First-principles data

With r2SCAN, we obtain for the neutral As_{N} defect in orthorhombic CaMn2NAs (space group Cmcm) (30-atom cell) a mean outward shift of the defect site's first shell of neighbours of 0.401 Å and a largest shift of a host atom of 0.403 Å.
With HSE06+D3, we obtain for In2Ga4Te5Se (space group Cm) a computed band gap of 1.56 eV.
Calculations on the Be_{In} defect in monoclinic In2Ge2O7 (1 in 6) with MACE-MPA-0+D3(BJ) (machine-learned potential) yield a substitution energy of 0.17 eV.
With PET-OMat-S (machine-learned potential), we obtain for AuAg2In (space group P-3m1) an elastic constant C44 of 26.53 GPa, a Poisson's ratio (Hill average) of 0.435, a longitudinal speed of sound in a polycrystal of 2.825 km/s, a transverse speed of sound in a polycrystal of 0.961 km/s and an elastic Debye temperature of 120.8 K.
Calculations on a (110) slab of tetragonal intermetallic PtAuAgZn (space group P4mm) (8.1 Å film) with PBEsol (remark: doubtful) yield a density of states within about 0.2 eV of the Fermi level of 0.380 states/eV per atom.
With HSE06, we obtain for a (001) slab of monoclinic potassium gold chloride KAuCl4 (space group P21/c) (6.0 Å film) an electron affinity of 4.76 eV.
With PBEsol, we obtain for tetragonal Cs2IrCl4IBr (space group I4mm) a net moment of 0.10 μB/atom.
With LDA, we obtain for tetragonal intermetallic Ti3In (space group I4/mmm) a density of states within about 0.2 eV of the Fermi level of 1.010 states/eV per atom and a mean Fermi velocity of 2.318 10⁵ m/s.
Calculations on P substituting for S (site 4 of 4) in TaWS4 (space group R3m) (1 in 16) with rVV10 yield a substitution energy of 2.09 eV.
Calculations on the Mo_{W} defect (next to 12 V and 2 W) in orthorhombic intermetallic V13W3 (space group Amm2) (1 in 6) with r2SCAN yield a substitution energy of -0.12 eV.
Calculations on tetragonal intermetallic PdAuIn4 (space group P4/mmm) with HISS yield a computed band gap of 0.00 eV.
Calculations on a neutral Al-on-Mo antisite in Mo2Al (space group P-3m1) (27-atom cell, Al-rich) with PET-OMat-S (machine-learned potential) yield a defect formation energy of -0.19 eV.
With MACE-MPA-0+D3(BJ) (machine-learned potential), we obtain for the Ta_{Sn} defect in 2H-SnS2 (space group P-3m1) (1 in 9) a substitution energy of -1.50 eV.
With HSE06, we obtain for the Ag_{In} defect in trigonal intermetallic CoPdAu2In (space group P3m1) (1 in 6) a density of states within about 0.4 eV of the Fermi level of 0.343 states/eV per atom, a net spin moment of the cell of 0.043 μB and a largest spin moment on one atom of 2.158 μB.
With optB88-vdW, we obtain for a (100) slab of tetragonal calcium iridium cobalt silicide CaIrCoSi2 (space group I-4m2) (5.9 Å film) (remark: doubtful: it includes the strain energy of another functional's geometry) a surface energy of 2.00 J/m2.
With SevenNet-0 (machine-learned potential), we obtain for a neutral Ge-on-Nb antisite (next to 2 Ge and 12 Nb) in Nb8Ge (space group Fmmm) (36-atom cell, Ge-rich) a defect formation energy of -0.97 eV.